DFT results

Ca2SeH2 (I4/mmm) by MACE-MPA-0 (machine-learned potential) -> bulk modulus B 52 GPa
Rb2BaMgSb2 (P-4m2) by DFT (PBEsol) -> bulk modulus B 18 GPa
FeIr7 intermetallic (Fm-3m) by SevenNet-0 (machine-learned potential) (remark: not the ground state) -> bulk modulus B 357 GPa
Mg3NBi (Pm-3m) by DFT (PBEsol) -> bulk modulus B 78 GPa
HfIr2Ga intermetallic (I4/mmm) by MACE-MPA-0 (machine-learned potential) -> bulk modulus B 223 GPa
ordered Mg1.5Zn0.5SiS4 (R-3m) by DFT (PBEsol) -> bulk modulus B 84 GPa
Sc3FeRh2 intermetallic (P4/mmm) by DFT (r2SCAN) (remark: doubtful) -> bulk modulus B 115 GPa
ZrRu4Ga3 intermetallic (P4/mmm) by MACE-MPA-0 (machine-learned potential) -> bulk modulus B 199 GPa
SnAg2BeTeSe3 (P1) by MACE-MPA-0 (machine-learned potential) -> bulk modulus B 45 GPa
CaRhGe3 (I4mm) by DFT (PBEsol) -> bulk modulus B 94 GPa
CaAg2Se2 (P-3m1) by PET-OMAD-S (machine-learned potential) -> bulk modulus B 57 GPa
K2Li2SeTe (P4mm) by PET-OMAD-S (machine-learned potential) -> bulk modulus B 22 GPa